When volume diffusion of Re in fcc Rh is calculated with RPBE (remark: the same calculation in r2SCAN missed its lab check), the relative energy of substitutional Re, referenced to the most stable Re state there is 0.00 eV.